Crystal; System; Functional; Remark; Result
non-crystalline InGaZnO₄; "O atom (bonded to 2 In and 1 Ga; 2.39 Å from the defect) at an O vacancy holding one H (charge -1; as H on metal; the missing O was bonded to 2 Ga and 1 Zn; nearest metals Zn at 1.6 Å, Ga at 1.8 Å, Ga at 1.9 Å, Zn at 3.2 Å and In at 3.3 Å)"; HSE06 on r2SCAN geometries; "such values missed their lab check; a learned potential made the glass; it may ionize in a larger cell; metals trap two of the electrons, and in HSE06 such forms are almost never as stable as charge +1"; ¹⁷O QCC (C_Q) 6.52 MHz
amorphous InGaZnO_x (In/Ga/Zn molar ratio 1/3/2); "O atom (bonded to 1 In, 2 Ga and 1 Zn; 3.22 Å from the defect) at interstitial H (charge -1; as H on metal; nearest metals Zn at 1.9 Å, In at 1.9 Å, Ga at 2.6 Å, In at 2.8 Å and Zn at 2.8 Å)"; DFT (r2SCAN); "such values missed their lab check; a learned potential made the glass; usually not the lowest form at this charge; includes a lasting rearrangement of the glass"; "¹⁷O QCC (C_Q) -1.97 MHz; quadrupole asymmetry parameter η 0.14"
amorphous InGaZnO_x (In/Ga/Zn molar ratio 1/1/4); "O atom (bonded to 1 In and 2 Zn; 3.35 Å from the defect) at an O vacancy (charge +2; the missing O was bonded to 1 In, 1 Ga and 1 Zn; nearest metals In at 2.3 Å, Zn at 2.5 Å, Ga at 2.7 Å, In at 3.4 Å and In at 3.5 Å)"; DFT (r2SCAN); "such values missed their lab check; a learned potential made the glass; the sign means little, as η is near 1"; "¹⁷O QCC (C_Q) 3.69 MHz; quadrupole asymmetry parameter η 0.90"
amorphous oxide of In and Ga in the atomic ratio 1:1; "O atom (bonded to 1 In and 2 Ga; 3.45 Å from the defect) at an O vacancy (charge +2; the missing O was bonded to 1 In and 2 Ga; nearest metals Ga at 1.8 Å, In at 2.3 Å, Ga at 2.7 Å, Ga at 2.8 Å and In at 3.2 Å)"; LAK on r2SCAN geometries; "such values missed their lab check; a learned potential made the glass; includes a lasting rearrangement of the glass"; ¹⁷O QCC (C_Q) 4.97 MHz
amorphous In-Ga-Zn oxide (In:Ga:Zn = 4:1:1); "O atom (bonded to 4 In; 3.41 Å from the defect) at interstitial H (charge +1; as a hydroxyl; nearest metals In at 2.3 Å, In at 2.6 Å, Zn at 2.6 Å, In at 2.6 Å and In at 2.8 Å)"; LAK on r2SCAN geometries; "such values missed their lab check; a learned potential made the glass"; ¹⁷O QCC (C_Q) 2.03 MHz
amorphous oxide of Ga and Zn in the atomic ratio 1:1; "O atom (bonded to 2 Ga and 1 Zn; 2.60 Å from the defect) at an O vacancy holding one H (charge +1; as H on metal; the missing O was bonded to 2 Ga and 2 Zn; nearest metals Ga at 1.8 Å, Zn at 2.0 Å, Ga at 2.5 Å, Zn at 2.7 Å and Zn at 2.9 Å)"; DFT (r2SCAN); "such values missed their lab check; a learned potential made the glass"; "¹⁷O QCC (C_Q) 5.05 MHz; quadrupole asymmetry parameter η 0.29"
amorphous Ga2O3; "O atom (neighbours Ga at 1.84 Å (which has 5 O), Ga at 1.85 Å (3 O), Ga at 1.90 Å (5 O); 2.99 Å from the defect) at interstitial H (charge -1; as H on metal; nearest metals Ga at 1.5 Å, Ga at 2.7 Å, Ga at 2.9 Å, Ga at 3.1 Å and Ga at 3.4 Å)"; DFT (r2SCAN); "such values missed their lab check; a learned potential made the glass; usually not the lowest form at this charge"; "¹⁷O QCC (C_Q) 4.44 MHz; quadrupole asymmetry parameter η 0.44"
amorphous oxide of Ga and Zn in the atomic ratio 1:5; "O atom (bonded to 4 Zn; 2.78 Å from the defect) at an O vacancy holding one H (charge -1; as H on metal; the missing O was bonded to 4 Zn; nearest metals Zn at 1.4 Å, Zn at 1.6 Å, Zn at 1.8 Å, Zn at 2.2 Å and Zn at 3.6 Å)"; DFT (r2SCAN); "such values missed their lab check; a learned potential made the glass; metals trap two of the electrons, and in HSE06 such forms are almost never as stable as charge +1"; "¹⁷O QCC (C_Q) -2.21 MHz; quadrupole asymmetry parameter η 0.78"
amorphous InGaZnO_x (In/Ga/Zn molar ratio 1/2/1); "O atom (bonded to 2 Ga and 1 Zn; 3.81 Å from the defect) at an O vacancy holding two H (charge 0; as two H on metals; the missing O was bonded to 3 In; nearest metals In at 2.1 Å, In at 2.1 Å, In at 2.1 Å, Ga at 3.2 Å and Zn at 3.7 Å)"; DFT (r2SCAN); "such values missed their lab check; a learned potential made the glass"; "¹⁷O QCC (C_Q) 5.53 MHz; quadrupole asymmetry parameter η 0.53"
amorphous In-Ga-Zn oxide (In:Ga:Zn = 2:1:2); "O atom (bonded to 2 Ga and 2 Zn; 2.81 Å from the defect) at an O vacancy (charge +2; the missing O was bonded to 1 In and 2 Ga; nearest metals Ga at 2.6 Å, In at 2.7 Å, Ga at 2.8 Å, Zn at 3.3 Å and Ga at 3.3 Å)"; LAK on r2SCAN geometries; "such values missed their lab check; a learned potential made the glass"; ¹⁷O QCC (C_Q) -2.39 MHz
amorphous In-Ga-Zn oxide (In:Ga:Zn = 2:1:3); "O atom (bonded to 2 In and 1 Ga; 3.78 Å from the defect) at interstitial H (charge +1; as a hydroxyl; nearest metals Zn at 2.5 Å, In at 2.7 Å, In at 2.7 Å, In at 2.7 Å and Zn at 2.9 Å)"; HSE06 on r2SCAN geometries; "such values missed their lab check; a learned potential made the glass; includes a lasting rearrangement of the glass"; ¹⁷O QCC (C_Q) 4.79 MHz
amorphous InGaZnO_x (In/Ga/Zn molar ratio 3/1/2); "O atom (bonded to 1 In, 1 Ga and 1 Zn; 2.77 Å from the defect) at interstitial H (charge +1; as a hydroxyl; nearest metals In at 2.5 Å, Zn at 2.5 Å, Zn at 2.5 Å, Ga at 2.7 Å and Ga at 3.0 Å)"; DFT (r2SCAN); "such values missed their lab check; a learned potential made the glass"; "¹⁷O QCC (C_Q) 6.43 MHz; quadrupole asymmetry parameter η 0.38"
amorphous oxide of In and Ga in the atomic ratio 2:1; "O atom (bonded to 3 In and 1 Ga; 3.87 Å from the defect) at an O vacancy (charge 0; the missing O was bonded to 4 In; nearest metals In at 1.9 Å, In at 2.1 Å, In at 2.2 Å, In at 2.6 Å and In at 3.6 Å)"; DFT (r2SCAN); "such values missed their lab check; a learned potential made the glass; it may ionize in a larger cell"; "¹⁷O QCC (C_Q) -1.95 MHz; quadrupole asymmetry parameter η 0.71"
amorphous InGaZnO_x (In/Ga/Zn molar ratio 3/2/1); "O atom (bonded to 4 In; 3.86 Å from the defect) at an O vacancy holding one H (charge +1; as H on metal; the missing O was bonded to 2 In and 2 Ga; nearest metals In at 2.0 Å, Ga at 2.3 Å, In at 2.3 Å, Ga at 2.4 Å and In at 2.9 Å)"; DFT (r2SCAN); "such values missed their lab check; a learned potential made the glass"; "¹⁷O QCC (C_Q) 2.45 MHz; quadrupole asymmetry parameter η 0.68"
amorphous In-Ga-Zn oxide (In:Ga:Zn = 5:1:6); O atom (bonded to 1 In and 3 Zn at 2.00 to 2.17 Å), defect-free, quenched sample 2; LAK on r2SCAN geometries; "such values missed their lab check; a learned potential made the glass"; ¹⁷O QCC (C_Q) 1.64 MHz
amorphous In-Zn oxide (In:Zn = 1:5); "O atom (neighbours Zn at 1.95 Å (which has 4 O), Zn at 2.03 Å (4 O), Zn at 2.07 Å (4 O), In at 2.14 Å (4 O); 2.54 Å from the defect) at an O vacancy holding one H (charge +1; as H on metal; the missing O was bonded to 1 In and 4 Zn; nearest metals Zn at 1.8 Å, Zn at 2.2 Å, In at 2.2 Å, Zn at 2.6 Å and Zn at 2.7 Å)"; HSE06 on r2SCAN geometries; "such values missed their lab check; a learned potential made the glass; the sign means little, as η is near 1"; "¹⁷O QCC (C_Q) 1.32 MHz; quadrupole asymmetry parameter η 0.82"